Formula  Symmetry  System  Functional  net spin magnetisation per cell [μB]  Maximum atom-resolved spin moment [μB]
Na3FeF6  P21/c  Zn substituting for Fe, 1 in 4  PBEsol  14  3.842